Cu₄Ti₂HfSi₄ (Imm2) | SOGGA11 (remark: doubtful: it includes the strain energy of another functional's geometry) | E_mix (ref. Hf₃Cu₄Si₄ and Ti₃Cu₄Si₄, both Immm): 8.077 meV per atom